Computed values

Formula  Symmetry  Method  Result
Y4NiCu3  Pm  DFT (r2SCAN)  avg. Bader vol. (Y) 17.6 Å3; avg. Bader vol. (Ni) 25.1 Å3; avg. Bader vol. (Cu) 24.4 Å3
Al₂CoRu  Fm3̄m  DFT (r2SCAN)  avg. Bader vol. (Co) 15.6 Å3; avg. Bader vol. (Ru) 23.9 Å3; avg. Bader vol. (Al) 5.0 Å3
NbNi₁₂Sn₃  P4/mmm  DFT (r2SCAN)  avg. Bader vol. (Nb) 12.2 Å3; avg. Bader vol. (Ni) 11.8 Å3; avg. Bader vol. (Sn) 14.8 Å3
CoNiGa3  P2/m  DFT (r2SCAN)  avg. Bader vol. (Co) 12.4 Å3; avg. Bader vol. (Ni) 12.8 Å3; avg. Bader vol. (Ga) 14.4 Å3
BIrPt  P2₁/m  DFT (r2SCAN)  avg. Bader vol. (Ir) 16.2 Å3; avg. Bader vol. (Pt) 16.4 Å3; avg. Bader vol. (B) 5.7 Å3
BaInSi  Imma  DFT (r2SCAN)  avg. Bader vol. (Ba) 28.2 Å3; avg. Bader vol. (In) 32.1 Å3; avg. Bader vol. (Si) 26.6 Å3
La₂NiRh₂ScSn₃  Amm2  DFT (r2SCAN)  avg. Bader vol. (La) 21.1 Å3; avg. Bader vol. (Sc) 12.2 Å3; avg. Bader vol. (Ni) 16.4 Å3; avg. Bader vol. (Rh) 24.6 Å3; avg. Bader vol. (Sn) 24.1 Å3
ScPd3Ga2  P63/mmc  DFT (r2SCAN)  avg. Bader vol. (Sc) 10.8 Å3; avg. Bader vol. (Pd) 18.8 Å3; avg. Bader vol. (Ga) 14.1 Å3